Calculated properties

SOGGA11 run on TiCu2Al (F-43m) (remark: without LO-TO splitting) finished: top zone-centre optical mode = 318 1/cm
r2SCAN+D3(BJ) run on Cu2MoBr6 (R-3), +1.2% isotropic strain within the (0001) plane finished: lattice parameter a = 6.646 angstrom, length of lattice vector c = 18.41 angstrom, mass per unit volume = 4.968 g cm⁻³, ⟨d_NN⟩ = 2.374 angstrom, shortest center-to-vertex distance in the Mo coordination polyhedron = 2.572 angstrom, first-shell Mo bond distance (max.) = 2.572 angstrom
DFT-PBEsol run on Na2LiRhH6 (Fm-3m) finished: average ε_∞ = 4.297, n_∞ (orientational average) = 2.073, linear birefringence (e-ray index minus o-ray index) = 0.000
DFT-PBEsol run on LiMg2NS (P4/mmm) finished: minimum optical phonon frequency ω_min at the Γ point (imaginary modes negative) = 88.14 1/cm, photon energy at which the absorption coefficient reaches 10 μm⁻¹ = 3.150 eV, reflectance at 589 nm = 22.68 %, real refractive index (589 nm) = 2.818, extinction coefficient κ (λ = 589 nm) = 0.009, real refractive index (193 nm) = 2.321
DFT-PBEsol run on HfTaPt10 (C2/m), -3% biaxial strain in the (001) plane finished: average volume per atom = 15.1 Å^3/atom
LDA+SOC run on Mg2Hg2SSe3 (P3m1), on the lattice of Cd2Hg2SSe3 (remark: without LO-TO splitting) finished: top zone-centre optical mode = 334 1/cm
DFT (LDA) run on Ni4Mg3In5 (P-43m) finished: average volume per atom = 18.3 Å^3/atom
DFT-r2SCAN run on Y3ScAg6 (Amm2) finished: mass per unit volume = 7.386 g cm⁻³, ⟨d_NN⟩ = 2.983 angstrom, lattice parameter a = 5.123 angstrom, b-axis length = 5.128 angstrom, length of lattice vector c = 16.41 angstrom, mean nearest-neighbour (NN) distance of scandium for a coordination number of 14 = 3.230 angstrom